- tetragonal LaScVAsO8 (space group I-4m2): GGA-PBEsol median energy of the optical transitions 7.469 eV, energy of mixing from Sc2VAsO8 and La2VAsO8 in the I-4m2 structure 43.59 meV/atom
- rhombohedral BaSnF6 (space group R-3m): r2SCAN meta-GGA median energy of the optical transitions 14.28 eV
- monoclinic Pb2Sn2SeTe2S (space group Pm): r2SCAN meta-GGA median energy of the optical transitions 2.098 eV
- cubic MgSO4 (space group F-43m): MS1 median energy of the optical transitions 13.66 eV
- tetragonal Sr4SnS5 (space group I4/m): HSE06 hybrid DFT median energy of the optical transitions 5.425 eV
- rhombohedral Sr3TaNbO8 (space group R3m): GW (G₀W₀@HSE06) median energy of the optical transitions 10.77 eV
- monoclinic Al3GaTeSeS2 (space group Cm): HSE06+D3(BJ) median energy of the optical transitions 5.954 eV
- orthorhombic LaTaN2O (space group Fmmm): HSE06 hybrid DFT median energy of the optical transitions 6.091 eV
- monoclinic Mg2AlGa3Ge2N8 (space group Cm): r2SCAN meta-GGA median energy of the optical transitions 7.876 eV, energy of mixing from MgGa2GeN4 and MgAl2GeN4 in the Amm2 structure 1.101 meV/atom
- SrIn2O4 (space group P21/m): DSH median energy of the optical transitions 11.35 eV
- tetragonal ordered Cd0.2Mg0.8O (space group I-4): GGA-PBEsol median energy of the optical transitions 7.797 eV
- rhombohedral Ag3PO4 (space group R3c): HSE06 hybrid DFT (remark: doubtful) median energy of the optical transitions 10.62 eV